compound; space group; case; functional; remark; result
Sr3S2Te; P-3m1; on the lattice of Ba3S2Te; r²SCAN; -; "average nearest-neighbour interatomic distance 3.284 Å; avg. NN distance at the Sr site (6 neighbors) 3.317 Å"
MgPb2Ge2S5; #160; same cell size and shape as MgPb2Sn2S5; PBEsol; -; "average nearest-neighbour interatomic distance 2.755 Å; avg. NN distance at the Ge site (6 neighbors) 2.783 Å"
InAl4Sb3As2; #160; same cell size and shape as GaAl4Sb3As2; r²SCAN; -; "average nearest-neighbour interatomic distance 2.557 Å; avg. NN distance at the In site (4 neighbors) 2.607 Å"
Mg2LiAg; #225; same cell size and shape as Mg2PtAg; r²SCAN; -; "average nearest-neighbour interatomic distance 2.782 Å; avg. NN distance at the Li site (8 neighbors) 2.782 Å"
Al4NP2Bi; #25; same cell size and shape as Ga4NP2Bi; r²SCAN; -; "average nearest-neighbour interatomic distance 2.268 Å; first-shell ⟨d⟩ at the Al site 2.227 Å"
SrMgAu2Si2; #164; same cell size and shape as SrMgCu2Si2; r²SCAN; -; "average nearest-neighbour interatomic distance 2.598 Å; avg. NN distance at the Au site (7 neighbors) 2.647 Å"
Cu2InGaS4; #82; shear strain of +1.8% between the [001] and [110] directions; HSE06; -; "average nearest-neighbour interatomic distance 2.328 Å; shortest Cu–X distance (X in the first shell) 2.326 Å; maximum first-shell bond length around copper 2.350 Å"
Ge3C; #160; -2.25% [11-20] uniaxial strain, lateral dimensions fixed; r²SCAN; -; "average nearest-neighbour interatomic distance 2.108 Å; shortest C–X distance (X in the first shell) 1.988 Å; maximum first-shell bond length around carbon 2.179 Å"
MgGa2GeN4; #6; same cell size and shape as MgAl2GeN4; r²SCAN; -; "average nearest-neighbour interatomic distance 1.869 Å; avg. NN distance at the Ga site (4 neighbors) 1.929 Å"
AgCu3O2; #3; same cell size and shape as InCu3O2; r²SCAN; -; "average nearest-neighbour interatomic distance 1.927 Å; avg. NN distance at the Ag site (2 neighbors) 2.313 Å"
Mg2Zn3S5; #119; same cell size and shape as Mg2Zn3Se5; r²SCAN; -; "average nearest-neighbour interatomic distance 2.485 Å; avg. NN distance at the S site (4 neighbors) 2.503 Å"
In4GaN5; C2/m; on the lattice of Sc4GaN5; HSE06; -; "average nearest-neighbour interatomic distance 2.177 Å; avg. NN distance at the In site (6 neighbors) 2.242 Å"
Co4AlIn2Ge; #47; under biaxial strain of +4.5% in the (001) plane, other dimensions fixed; r²SCAN; -; "average nearest-neighbour interatomic distance 2.586 Å; shortest Co–X distance (X in the first shell) 2.501 Å; maximum first-shell bond length around cobalt 3.176 Å"
TaRu2Al; #225; same cell size and shape as TaCo2Al; r²SCAN; -; "average nearest-neighbour interatomic distance 2.564 Å; avg. NN distance at the Ru site (8 neighbors) 2.564 Å"
BaSrBiF; P4/nmm; on the lattice of BaCaBiF; r²SCAN; -; "average nearest-neighbour interatomic distance 2.989 Å; avg. NN distance at the Sr site (8 neighbors) 3.404 Å"
AgTl3As2Se2; #115; same cell size and shape as AgIn3As2Se2; r²SCAN; -; "average nearest-neighbour interatomic distance 2.626 Å; avg. NN distance at the Tl site (4 neighbors) 2.658 Å"
Au2NiIn; I4/mmm; on the lattice of Au2AgIn; PBEsol; -; "average nearest-neighbour interatomic distance 2.919 Å; avg. NN distance at the Ni site (12 neighbors) 2.933 Å"
Al3BP4; P-4m2; on the lattice of Ga3BP4; r²SCAN; -; "average nearest-neighbour interatomic distance 2.242 Å; avg. NN distance at the Al site (4 neighbors) 2.320 Å"
Na2CuGaF6; #12; same cell size and shape as Ag2CuGaF6; r²SCAN; -; "average nearest-neighbour interatomic distance 1.926 Å; avg. NN distance at the Na site (4 neighbors) 2.249 Å"
Ag3SbSe3; #161; same cell size and shape as Ag3SbS3; HSE06; -; "average nearest-neighbour interatomic distance 2.542 Å; avg. NN distance at the Se site (4 neighbors) 2.630 Å"
OsO2; #136; shear strain of +5.4% between the [110] and [001] directions; r²SCAN; -; "average nearest-neighbour interatomic distance 1.947 Å; shortest Os–X distance (X in the first shell) 1.945 Å; maximum first-shell bond length around osmium 2.022 Å"
GaAl2As3; I-4m2; +2% uniaxial strain along [001], other dimensions held; r²SCAN; -; "average nearest-neighbour interatomic distance 2.472 Å; shortest Ga–X distance (X in the first shell) 2.475 Å; maximum first-shell bond length around gallium 2.475 Å"
MgTiRu2; P4/mmm; on the lattice of MgVRu2; r²SCAN; -; "average nearest-neighbour interatomic distance 2.608 Å; avg. NN distance at the Ti site (8 neighbors) 2.579 Å"
Se; #152; shear strain of +2.25% between the [11-20] and [0001] directions; rev-vdW-DF2; doubtful; "average nearest-neighbour interatomic distance 2.458 Å; shortest Se–X distance (X in the first shell) 2.457 Å; maximum first-shell bond length around selenium 2.460 Å"
RbAgZnO2; I4mm; on the lattice of RbKZnO2; HSE06; -; "average nearest-neighbour interatomic distance 2.105 Å; avg. NN distance at the Ag site (5 neighbors) 2.862 Å"
LaMnCoP2; #119; same cell size and shape as SrMnCoP2; PBEsol; -; "average nearest-neighbour interatomic distance 2.390 Å; avg. NN distance at the La site (22 neighbors) 3.419 Å"
K3Ta2BiO9; #164; under biaxial strain of +2.25% in the (0001) plane, other dimensions fixed; HSE06; -; "average nearest-neighbour interatomic distance 2.188 Å; shortest O–X distance (X in the first shell) 2.001 Å; maximum first-shell bond length around oxygen 2.113 Å"
LuAuTe2; R-3m; on the lattice of ScAuTe2; HSE06; -; "average nearest-neighbour interatomic distance 2.628 Å; avg. NN distance at the Lu site (6 neighbors) 2.956 Å"
HfAl2Mn3; P4/mmm; +5.4% shear strain between [100] and [001]; r²SCAN; -; "average nearest-neighbour interatomic distance 2.629 Å; shortest Hf–X distance (X in the first shell) 2.808 Å; maximum first-shell bond length around hafnium 3.287 Å"
Hf2CSn MAX phase; #194; shear strain of +4.5% between the [1-100] and [0001] directions; r²SCAN; -; "average nearest-neighbour interatomic distance 2.445 Å; shortest Hf–X distance (X in the first shell) 2.261 Å; maximum first-shell bond length around hafnium 2.297 Å"
Cd3Zn3Te5Se; #8; same cell size and shape as Pb3Zn3Te5Se; r2SCAN+rVV10; -; "average nearest-neighbour interatomic distance 2.580 Å; avg. NN distance at the Cd site (4 neighbors) 2.921 Å"
NbPt; Amm2; +1% uniaxial strain along [001], other dimensions held; r²SCAN; -; "average nearest-neighbour interatomic distance 2.723 Å; shortest Nb–X distance (X in the first shell) 2.692 Å; maximum first-shell bond length around niobium 3.099 Å"